Simulation summary

LAK on r2SCAN geometries predicts that an O atom (neighbours Ga at 1.83 Å (which has 3 O), Ga at 1.87 Å (4 O), Zn at 1.94 Å (4 O); 2.93 Å from the defect) at an O vacancy (charge +1; the missing O was bonded to 2 In and 1 Ga; nearest metals Ga at 1.8 Å, In at 2.3 Å, In at 2.4 Å, Ga at 3.2 Å and In at 3.4 Å) in a-InGaZnO4 at a low density of 5.24 g/cm³ (remark: not checked against measurements; a learned potential made the glass; this form is never the stable one in HSE06) has a Fermi contact coupling A_iso of ¹⁷O of -62.4 MHz, a ¹⁷O hyperfine principal value (smallest in magnitude) of -49.4 MHz, a ¹⁷O hyperfine principal value (intermediate in magnitude) of -49.7 MHz and a largest-magnitude ¹⁷O A-tensor principal component of -88.2 MHz.